{"formula": "Be₂Cu₄Sn₂PS₇", "sg": "#44", "case": "near pair", "xc": "PBEsol+D3(BJ)", "remark": "doubtful: it includes the strain energy of another functional's geometry", "interaction energy of the pair (negative for attraction) [eV]": 0.140}
{"formula": "Pb₄Hf₂Ti₂SeO₁₁", "sg": "#1", "case": "mid pair", "xc": "SCAN+rVV10", "remark": "doubtful: it includes the strain energy of another functional's geometry", "interaction energy of the pair (negative for attraction) [eV]": -1.079}
{"formula": "WTiMo2Se7S", "sg": "P1", "case": "far pair", "xc": "HSE06+D3(BJ)", "remark": "doubtful: it includes the strain energy of another functional's geometry", "interaction energy of the pair (negative for attraction) [eV]": 0.155}
{"formula": "Mn4LiCo7Si4", "sg": "Fd-3m", "case": "far pair", "xc": "PBEsol", "remark": "doubtful", "interaction energy of the pair (negative for attraction) [eV]": -0.008}
{"formula": "Cs7KCd4Pb4", "sg": "Cm", "case": "middle pair", "xc": "r2SCAN", "interaction energy of the pair (negative for attraction) [eV]": -0.009}
{"formula": "In₁₅Ga₉Te₁₂As₂Se₁₀", "sg": "#8", "case": "near pair", "xc": "HSE06+D3(BJ)", "remark": "doubtful: it includes the strain energy of another functional's geometry", "interaction energy of the pair (negative for attraction) [eV]": -0.395}
{"formula": "Sc₉Hf₆As₂N₁₀", "sg": "#8", "case": "near pair", "xc": "MACE-MPA-0 (machine-learned potential)", "interaction energy of the pair (negative for attraction) [eV]": -1.421}
{"formula": "Zr₈Zn₇Cu", "sg": "#139", "case": "near pair", "xc": "CHGNet 0.3.0 (machine-learned potential)", "interaction energy of the pair (negative for attraction) [eV]": -0.009}
{"formula": "Hf2Pd2Te7Cl", "sg": "Cm", "case": "far pair", "xc": "MACE-MPA-0 (machine-learned potential)", "remark": "doubtful: it includes the strain energy of another functional's geometry", "interaction energy of the pair (negative for attraction) [eV]": -0.811}
{"formula": "Hg₇BiO₈", "sg": "#1", "case": "mid pair", "xc": "HSE06+D3(BJ)", "remark": "doubtful: it includes the strain energy of another functional's geometry", "interaction energy of the pair (negative for attraction) [eV]": -1.265}
{"formula": "Ti₉MnGe₇", "sg": "#162", "case": "two solute atoms far from each other", "xc": "PET-OMat-S (machine-learned potential)", "interaction energy of the pair (negative for attraction) [eV]": -0.072}
{"formula": "In₃Ga₂₁Te₁₀Br₂S₁₂", "sg": "#157", "case": "mid pair", "xc": "PET-OMat-S+D3(BJ) (machine-learned potential)", "interaction energy of the pair (negative for attraction) [eV]": 0.482}
{"formula": "Hg2Sb12Se7Te14", "sg": "P1", "case": "close pair", "xc": "optB88-vdW", "remark": "doubtful: it includes the strain energy of another functional's geometry", "interaction energy of the pair (negative for attraction) [eV]": 0.025}
{"formula": "ZrSn₃S₅BrTe₂", "sg": "#1", "case": "mid pair", "xc": "HSE06", "remark": "doubtful: it includes the strain energy of another functional's geometry", "interaction energy of the pair (negative for attraction) [eV]": -0.336}
{"formula": "Ti₁₁PbAl₄O₂", "sg": "#99", "case": "mid pair", "xc": "PET-OMat-S (machine-learned potential)", "interaction energy of the pair (negative for attraction) [eV]": 0.741}
{"formula": "Ga₈Al₄As₂BiSb₉", "sg": "#8", "case": "two solute atoms far from each other", "xc": "PBEsol", "interaction energy of the pair (negative for attraction) [eV]": -0.085}
{"formula": "Mn7FeAl8", "sg": "Cmmm", "case": "middle pair", "xc": "HSE06", "remark": "doubtful: it includes the strain energy of another functional's geometry", "interaction energy of the pair (negative for attraction) [eV]": -0.155}
{"formula": "AlGe13C2", "sg": "Cm", "case": "middle pair", "xc": "HSE06", "remark": "doubtful: it includes the strain energy of another functional's geometry", "interaction energy of the pair (negative for attraction) [eV]": -0.002}
{"formula": "YFe₄P₁₀Se₂", "sg": "#44", "case": "near pair", "xc": "PET-OMAD-S (machine-learned potential)", "interaction energy of the pair (negative for attraction) [eV]": 0.319}
{"formula": "Sr₂Cd₁₁C₁₃N₂₆", "sg": "#2", "case": "near pair", "xc": "optPBE-vdW", "remark": "doubtful: it includes the strain energy of another functional's geometry", "interaction energy of the pair (negative for attraction) [eV]": 0.020}
{"formula": "La8Sb2Se5S", "sg": "Fmmm", "case": "close pair", "xc": "LDA", "remark": "doubtful: it includes the strain energy of another functional's geometry", "interaction energy of the pair (negative for attraction) [eV]": -0.011}
{"formula": "Pd₄CrCu₁₁", "sg": "#38", "case": "near pair", "xc": "SevenNet-l3i5 (machine-learned potential)", "interaction energy of the pair (negative for attraction) [eV]": 0.054}
{"formula": "Zn₁₁CdS₂Se₁₀", "sg": "#1", "case": "near pair", "xc": "vdW-DF-cx", "remark": "doubtful: it includes the strain energy of another functional's geometry", "interaction energy of the pair (negative for attraction) [eV]": -0.009}
{"formula": "AlPd₁₁Sn₄", "sg": "#38", "case": "near pair", "xc": "SevenNet-l3i5 (machine-learned potential)", "interaction energy of the pair (negative for attraction) [eV]": 0.226}
{"formula": "K4Y2Sb2Se7I", "sg": "Cm", "case": "far pair", "xc": "PBEsol", "remark": "doubtful", "interaction energy of the pair (negative for attraction) [eV]": -0.145}
{"formula": "Sr₄Sn₂PO₇", "sg": "#8", "case": "mid pair", "xc": "PBEsol", "remark": "doubtful: it relaxed to a cell whose proportions differ from the given one's by over 8%", "interaction energy of the pair (negative for attraction) [eV]": -3.559}
{"formula": "Hf₂Zr₅TaON₇", "sg": "#1", "case": "near pair", "xc": "PET-OMat-S (machine-learned potential)", "interaction energy of the pair (negative for attraction) [eV]": 0.142}
{"formula": "Y₄Ru₆SiGe₉", "sg": "#1", "case": "two solute atoms far from each other", "xc": "AM05", "remark": "doubtful: it includes the strain energy of another functional's geometry", "interaction energy of the pair (negative for attraction) [eV]": 0.140}
{"formula": "Sc₂Mo₂Cr₇Co", "sg": "#4", "case": "mid pair", "xc": "AM05", "remark": "doubtful: it includes the strain energy of another functional's geometry", "interaction energy of the pair (negative for attraction) [eV]": -0.153}
{"formula": "Tl₅HgNb₂S₈", "sg": "#5", "case": "mid pair", "xc": "PBEsol", "interaction energy of the pair (negative for attraction) [eV]": -0.835}
{"formula": "Zn₄AuP₇", "sg": "#1", "case": "mid pair", "xc": "r2SCAN+SOC", "remark": "doubtful: it includes the strain energy of another functional's geometry", "interaction energy of the pair (negative for attraction) [eV]": -0.427}
{"formula": "Sr₂In₄O₇N", "sg": "#28", "case": "mid pair", "xc": "MS-B86bl", "remark": "doubtful: it includes the strain energy of another functional's geometry", "interaction energy of the pair (negative for attraction) [eV]": 0.082}